Simulation summary

Within r2SCAN, ordered K₀.₂Na₀.₈Br (space group No. 166) (on the lattice of KNa4Cl5) is found to have a theoretical band gap of 5.50 eV.

Within rev-vdW-DF2, NiGaO3 (space group P63/mmc) (-1% biaxial strain in the (11-20) plane) is found to have a theoretical band gap of 0.00 eV.

Mg₂CaP₂ (space group No. 164) (-3.6% uniaxial strain along [0001]) was studied in HSE06, where its theoretical band gap equals 1.85 eV.

Within HSE06, Ca2SSe (space group P4/mmm) is found to have a theoretical band gap of 3.21 eV.

Au₂SiTe₃ (space group No. 36) was studied in DD-RSH-CAM, where its theoretical band gap equals 1.77 eV.

Within HSE06, Hg₄Be₂Se₅Te (space group No. 156) is found to have a theoretical band gap of 0.00 eV.

Within r2SCAN+D4, Ga3AlP4 (space group I-42m) is found to have a theoretical band gap of 1.87 eV.

RbGeH3 (space group R3m) was studied in HSE06, where its theoretical band gap equals 2.77 eV.

Within HSE06, GaCuHf (space group No. 71) is found to have a theoretical band gap of 0.00 eV.

Experiment gives BaO (Fm-3m) a band gap of 4.2 eV (single crystal). B8 BaO was studied in optB88-vdW, where its theoretical band gap equals 2.45 eV.

Within r2SCAN+D3(BJ)-ATM, ordered Zr₀.₇₅Hf₀.₂₅N (space group No. 25) is found to have a theoretical band gap of 0.00 eV.

Within HSE06, ordered Mg₀.₇₅Zn₀.₂₅O (space group No. 12) (+1.6% biaxial strain in the (010) plane) is found to have a theoretical band gap of 4.95 eV.

Within B1WC, SrLiNaSiO₄ (space group No. 82) (-2% biaxial strain in the (001) plane) is found to have a theoretical band gap of 6.25 eV.

Be₂Cd₂S₃Se (space group No. 38) (at 5 GPa) was studied in TASK, where its theoretical band gap equals 3.10 eV.

Zn₂Zr₃Y₂ (space group No. 160) (on the lattice of La2Zr3Zn2) was studied in HSE06, where its theoretical band gap equals 0.00 eV.

Experimentally, unstrained RhTa (phase not stated) has a band gap of 0 eV (a metal, no gap). RhTa (space group No. 123) (on the lattice of TaPt) was studied in WC, where its theoretical band gap equals 0.00 eV.

Hf2Nb2VN5 (space group P3m1) was studied in rSCAN, where its theoretical band gap equals 0.00 eV.

Within r2SCAN, Ag₃K₃P₂ (space group No. 166) (on the lattice of K3Ag3As2) is found to have a theoretical band gap of 1.49 eV.

Within GW (G0W0 from r2SCAN), Zn₃MgSTe₃ (space group No. 6) is found to have a theoretical band gap of 1.74 eV.

NbAsP (space group No. 129) (on the lattice of HfAsP) was studied in r2SCAN, where its theoretical band gap equals 0.00 eV.

Experimentally, AlTa (phase not stated) has a band gap of 0 eV (metallic, no gap). AlTa (space group No. 194) was studied in HSE06, where its theoretical band gap equals 0.00 eV.

Within vdW-DF-cx, Ga₃PAs₂ (space group No. 119) (-1.2% biaxial strain in the (001) plane) is found to have a theoretical band gap of 0.77 eV.

Within PBEsol+SOC, NaBaBi (space group P4/nmm) is found to have a theoretical band gap of 0.00 eV.

SrCdBiF (space group P4/nmm) (+2% uniaxial strain along [110], other dimensions held) was studied in DSH, where its theoretical band gap equals 0.97 eV.

Within GW (G0W0 from HSE06), SnHfS₄ (space group No. 156) (-1.5% biaxial strain in the (0001) plane) is found to have a theoretical band gap of 2.22 eV.

Within PBEsol, Si₇C (space group No. 25) (-2.4% uniaxial strain along [100], other dimensions held) is found to have a theoretical band gap of 0.00 eV.

Within HSE06, Ag₂KCsO₄ (space group No. 5) (-3% biaxial strain in the (001) plane, other dimensions held) is found to have a theoretical band gap of 2.84 eV.

NbHfCSi (space group No. 31) was studied in HSE12s, where its theoretical band gap equals 0.00 eV.

Within B3LYP, Zn₅MgO₆ (space group No. 164) (+0.5% uniaxial strain along [0001]) is found to have a theoretical band gap of 3.49 eV.

Within rVV10, Ba2SrMg2P4 (space group C2/m) (remark: doubtful: the gap is so narrow that the bands may be crossed or inverted) is found to have a theoretical band gap of 0.11 eV.

ZnRuK₂C₆N₆ (space group No. 225) was studied in revPBE0, where its theoretical band gap equals 5.88 eV.

Mg₂BaGe₂ (space group No. 139) was studied in HSE03+SOC, where its theoretical band gap equals 0.00 eV.